[r²SCAN molecular dynamics] α-cristobalite SiO2(101) bearing 4.9 single silanol groups per nm², one impact of a neutral 50 eV Ar atom, incident along the normal, aimed at a point 0.1 Å from the highest Si atom, on a line that passes 0.87 Å from O at the top and 1.68 Å from H 0.1 Å above the top, slab at 0 K, depths below the host's highest atom, negative above it (remark: one trajectory, not a mean): instantaneous depth of the bombarding particle 27.4 fs into the trajectory = 0.18 Å, instantaneous depth of the bombarding particle 37 fs into the trajectory = 0.44 Å, instantaneous depth of the bombarding particle 65.1 fs into the trajectory = 0.04 Å, instantaneous depth of the bombarding particle 91.9 fs into the trajectory = -0.52 Å, instantaneous depth of the bombarding particle 133.4 fs into the trajectory = -1.55 Å, instantaneous depth of the bombarding particle 161 fs into the trajectory = -2.30 Å
[r²SCAN+rVV10] H-terminated Si(111) (apart from the reaction site), band of the rock of BH2 bonded to Si (one mode per cell) at the reacting site after the step BH3(g) → BH2* + H* (at two neighbouring top atoms (bare Si and bare Si)), 1.2 nm² cell (remark: not checked against measurements; the product may have lower forms): absolute IR intensity A per cell (E-field perpendicular to the surface) = 0.0 km/mol
[rev-vdW-DF2] Ru(0001) with a (2×2) O adlayer at quarter-monolayer coverage in hcp hollows, band of the rock of CH3 bonded to C (mixed with the C-C stretch of CH bonded to two C and Pt; the lower in wavenumber of 2 such; one mode per cell) at the reacting site after the step Pt(MeCp)Me3 → Pt(MeCp)Me2* + Me*, 1.0 nm² cell (remark: not checked against measurements; the product may have lower forms): absolute IR intensity A per cell (E-field perpendicular to the surface) = 0.0 km/mol
[r²SCAN on r²SCAN+rVV10 geometries] uncovered (110) face of tantalum, O atom (in C4O4W; bonded to C, and to 3 Ta of the surface; one of 3 alike) of the adsorbed product of the step W(CO)5* → W(CO)4* + CO* (earlier: W(CO)6 dissociates at its bond to CO), coverage 0.81 per nm² (remark: the product may have lower forms): Bader charge on O in the ground state = -1.20 e, atoms-in-molecules (AIM) charge on O with the core vacancy present and its charge counted = -0.78 e, screening electrons gained by the adsorbate with the core hole (Bader count, which overstates charge transfer) = 0.76, peak-to-peak variation of the initial-state oxygen 1s shift among like atoms = 0.06 eV